Computed values

According to vdW-DF-cx, TiIr (P4/mmm, #123) (uniaxial strain ∥ [001]: -1.6%) (remark: doubtful) has a strain energy E_s of 2.938 meV per atom.
According to CHGNet 0.3.0 (machine-learned potential), Sr3CaSe4 (Pm-3m, #221) (shear strain of +3.38% between the [110] and [001] directions) has a strain energy E_s of 0.961 meV per atom and a stress in shear of 0.302 GPa.
At the GFN1-xTB (tight binding) level, Si5GeSn4 (R3m) (+1% biaxial strain in the (10-10) plane) shows a strain energy E_s of 1.708 meV per atom and a half-trace of the in-plane stress tensor (compression negative) of 1.004 GPa.
According to r2SCAN meta-GGA, monoclinic Ba2BiTaO6 ((010) plane strained biaxially by -3%) (remark: doubtful: two programs disagree under PBEsol) has a strain energy E_s of 24.76 meV per atom.